Calculated properties

At the r²SCAN level, a Zn atom (bonded to 4 O at 1.93 to 2.12 Å) in a-Ga-Zn-O (cation ratio Ga:Zn = 1:5) (defect-free quenched configuration #4) (remark: such values missed their lab check; a learned potential made the glass) shows a nuclear quadrupole coupling constant C_Q of ⁶⁷Zn of 18.6 MHz and an EFG tensor asymmetry of 0.69.
At the r²SCAN level, an O atom (bonded to 2 In and 2 Ga; to 2 In and 1 Ga without the defect; 3.38 Å from the defect) at interstitial H (charge -1; as a hydroxyl; nearest metals Ga at 2.5 Å, In at 2.7 Å, Ga at 2.7 Å, In at 2.9 Å and Ga at 3.1 Å) in amorphous oxide with a metal composition of In:Ga:Zn = 3:1:1 (remark: such values missed their lab check; a learned potential made the glass; it may ionize in a larger cell; metals trap two of the electrons, and in HSE06 such forms are almost never as stable as charge +1; includes a lasting rearrangement of the glass; the sign means little, as η is near 1) shows a ¹⁷O C_Q of 3.14 MHz and an EFG tensor asymmetry of 0.92.
According to r2SCAN+rVV10, polar orthorhombic (Pca21) ZrO2 with Al on 6.25% of the cation sites and W on 3.12% of the cation sites (stress-free, one quasi-random Zr29Al2WO64 cell, uniform polarization reversal through the tetragonal structure) (remark: not checked against measurements; the tetragonal structure is distorted) has a polarisation switching barrier of 25.2 meV per formula unit, an energy of the switched state relative to the initial state, with the dopant sites unchanged of 11.4 meV per formula unit and a half the switched polarization along c of 43.9 μC/cm².
At the binary-encounter-Bethe (BEB) theory on G0W0 levels//ωB97X-D3(BJ) level, gaseous As(iPr)Cl2 (name: dichloro(isopropyl)arsine) (remark: not checked against measurements) shows a total electron impact ionisation cross-section at 10 eV of 0.0510 Å², a total electron impact ionisation cross-section at 12 eV of 0.556 Å², a total electron impact ionisation cross-section at 15 eV of 2.87 Å², a total electron impact ionisation cross-section at 20 eV of 7.56 Å², a total electron impact ionisation cross-section at 30 eV of 14.0 Å² and a total electron impact ionisation cross-section at 50 eV of 18.9 Å².